First-principles data

PET-MAD, on structures that it relaxed and DFT didn't run on CoSc5S4 (I4/m), (001) surface plane (remark: on (001), next to Co and Sc) finished: MLIP energy of adjacent coadsorbed NH3 fragments (MLIP-relaxed structures) = -2.33 eV